{"formula": "2-atom Au cluster on H-passivated Si(111) with one H per surface Si atom", "case": "most stable isomer identified, with any surface reaction", "xc": "HSE06+D3(BJ)//r2SCAN+rVV10", "remark": "the same calculation in r2SCAN+rVV10 missed its lab check; it reacts with the surface, and a lower structure may well be missing", "binding energy per atom against isolated adatoms (positive if bound) [eV]": 1.11}